First-principles data

| formula | space group | functional | electronic DOS in a window of about ±0.4 eV centered on the Fermi energy [states/eV per atom] |
|---|---|---|---|
| δ-tungsten mononitride | #187 | WC | 0.513 |